| crystal | space group | theory | result |
|---|---|---|---|
| monoclinic Ta2W3Mo2 | C2/m, #12 | r2SCAN | states at the Fermi level per eV per atom of its element (Ta 5d) 0.41; states at the Fermi level per eV per atom of its element (W 5d) 0.31; states at the Fermi level per eV per atom of its element (Mo 4d) 0.32 |
| monoclinic Nb8C2N | C2/m, #12 | r2SCAN | states at the Fermi level per eV per atom of its element (Nb 4d) 0.62; states at the Fermi level per eV per atom of its element (C 2p) 0.081; states at the Fermi level per eV per atom of its element (N 2p) 0.071 |
| tetragonal Ca2Pt5P2 | P4/mmm, #123 | r2SCAN | states at the Fermi level per eV per atom of its element (Ca 3d) 0.11; states at the Fermi level per eV per atom of its element (Pt 5d) 0.27; states at the Fermi level per eV per atom of its element (P 3p) 0.23 |
| tetragonal NbNiRuGa | I-4m2, #119 | r2SCAN | states at the Fermi level per eV per atom of its element (Nb 4d) 0.27; states at the Fermi level per eV per atom of its element (Ni 3d) 0.25; states at the Fermi level per eV per atom of its element (Ru 4d) 0.10; states at the Fermi level per eV per atom of its element (Ga 4s) 0.002; states at the Fermi level per eV per atom of its element (Ga 4p) 0.088 |
| orthorhombic BaCaCu10 | Pmmm, #47 | r2SCAN | states at the Fermi level per eV per atom of its element (Ba 5d) 0.89; states at the Fermi level per eV per atom of its element (Ca 3d) 0.50; states at the Fermi level per eV per atom of its element (Cu 3d) 0.11 |
| Ca2IrPd3Ge4 | P-4m2 | r2SCAN | states at the Fermi level per eV per atom of its element (Ca 3d) 0.29; states at the Fermi level per eV per atom of its element (Ir 5d) 0.52; states at the Fermi level per eV per atom of its element (Pd 4d) 0.23; states at the Fermi level per eV per atom of its element (Ge 4s) 0.045; states at the Fermi level per eV per atom of its element (Ge 4p) 0.37 |
| tetragonal MnCuAu4 | P4/mmm, #123 | r2SCAN | states at the Fermi level per eV per atom of its element (Mn 3d) 0.29; states at the Fermi level per eV per atom of its element (Cu 3d) 0.12; states at the Fermi level per eV per atom of its element (Au 5d) 0.065 |
| LaAu5Zn | I-4m2 | r2SCAN | states at the Fermi level per eV per atom of its element (La 5d) 0.90; states at the Fermi level per eV per atom of its element (La 4f) 0.094; states at the Fermi level per eV per atom of its element (Au 5d) 0.065; states at the Fermi level per eV per atom of its element (Zn 3d) 0.004 |
| hexagonal TaMnGe | P-62m, #189 | r2SCAN | states at the Fermi level per eV per atom of its element (Ta 5d) 0.43; states at the Fermi level per eV per atom of its element (Mn 3d) 0.62; states at the Fermi level per eV per atom of its element (Ge 4s) 0.007; states at the Fermi level per eV per atom of its element (Ge 4p) 0.082 |
| tetragonal ScMgGe2 | P4/mmm, #123 | r2SCAN | states at the Fermi level per eV per atom of its element (Sc 3d) 0.75; states at the Fermi level per eV per atom of its element (Ge 4s) 0.065; states at the Fermi level per eV per atom of its element (Ge 4p) 0.42 |
| cubic CaRhZn4 | F-43m, #216 | r2SCAN | states at the Fermi level per eV per atom of its element (Ca 3d) 0.97; states at the Fermi level per eV per atom of its element (Rh 4d) 0.73; states at the Fermi level per eV per atom of its element (Zn 3d) 0.011 |
| tetragonal V8Ru | I4/mmm, #139 | r2SCAN | states at the Fermi level per eV per atom of its element (V 3d) 1.24; states at the Fermi level per eV per atom of its element (Ru 4d) 0.29 |